At the hybrid DFT (HSE06) level, ordered Mg0.75Cd0.25O (P-6m2, No. 187) (with the lattice vectors of Mg3ZnO4) shows an average nearest-neighbour interatomic distance of 1.997 Å and a Cd-site bond length averaged over the 5 nearest neighbours of 2.109 Å.
According to DFT (r2SCAN), LiBaScAs2 (I-4m2, No. 119) (with the lattice vectors of LiBaScP2) has an average nearest-neighbour interatomic distance of 2.774 Å and an As-site bond length averaged over the 4 nearest neighbours of 2.594 Å.
At the hybrid DFT (HSE06) level, Sr3In2O6 (I4/mmm) (on the lattice of Sr3Ga2O6) shows an average nearest-neighbour interatomic distance of 2.100 Å and an In-site bond length averaged over the 5 nearest neighbours of 1.998 Å.
At the DFT (r2SCAN) level, Cu4AlGaS6 (Cm, No. 8) (+2.4% biaxial (001) strain at constant perpendicular cell length) shows an average nearest-neighbour interatomic distance of 2.284 Å, a shortest Al–neighbor distance in the first coordination shell of 2.279 Å and a d_max from Al to its first coordination shell of 2.315 Å.